Computed values

Calculations on Cd$_2$K$_2$F$_2$BrCl$_3$ (Pm, #6) with PBEsol+D3 yield an electron effective mass of 0.48 m_e. With HSE06 hybrid DFT, we obtain for AlGa$_3$InP$_5$ (Imm2, #44) an electron effective mass of 0.34 m_e. With r2SCAN+D3(BJ), we obtain for Hg$_2$SO$_4$ (P2/c, #13) an electron effective mass of 0.38 m_e. With HSE06 hybrid DFT, we obtain for ZnAl2SiAs4 (I-42m) an electron effective mass of 0.34 m_e. Calculations on a sheet of Ga$_3$InTeSe$_3$ (Cm, #8) (thickness of 2 layers) with rVV10 yield an electron effective mass of 0.12 m_e. With HSE06+D3(BJ), we obtain for Ti$_2$ZrHfS$_4$Se$_4$ (C2/m, #12) (remark: doubtful: the gap is so narrow that the bands may be inverted) an electron effective mass of 0.40 m_e. Calculations on MoLiCsO$_4$ (P6$_3$, #173) with DFT (PBEsol) (remark: doubtful) yield an electron effective mass of 5.59 m_e. Calculations on MnSeO$_4$ (Cmcm, #63) with r2SCAN meta-GGA yield an electron effective mass of 0.48 m_e. Calculations on Pb3 S1 Se1 Te1 (C2/m, No. 12) with vdW-DF-cx (remark: doubtful) yield an electron effective mass of 0.12 m_e. Calculations on GaS$_2$ (P$\bar{1}$, #2) with HSE06+D3 yield an electron effective mass of 0.42 m_e. With r2SCAN meta-GGA, we obtain for SrCO$_3$ (R32, #155) an electron effective mass of 0.66 m_e. With BEEF-vdW, we obtain for LuScH2O2Se2 (Pm) an electron effective mass of 1.30 m_e.